First-principles data

formula  system  theory  remark  E(pre-reaction complex) − E(empty glass) − E(free molecule) [eV]
low-k organosilicate glass (SiCOH) with a 1:1 CH3:Si ratio (Si22C22O33H66 supercell)  reaction Si-O + H2O → Si-OH + H-O of one molecule with one Si-O bond, at one 1.65 Å bond picked for a low transition state and for a low product, with the attacked Si bonded to 3 O and 1 C, and the leaving O to 2 Si at an angle of 128° to the bond  PBE0-D3(BJ) on r2SCAN+rVV10 geometries  not checked against measurements; the glass is a bond-switching model  -0.36